Computed values

SrCaMg2Zn2Ge4 (space group C222) by r²SCAN → distance from Ca to its farthest first-shell neighbor 3.528 Å
cubic RbCs2AsF6 (space group Fm-3m) by LDA → atomic volume 19.2 Å3/atom
WMo3Se8 (space group P-6m2) by rev-vdW-DF2 → heat of formation -0.65 eV atom⁻¹
orthorhombic PdSiS (space group Pca2_1) by PBEsol → atomic volume 16.0 Å3/atom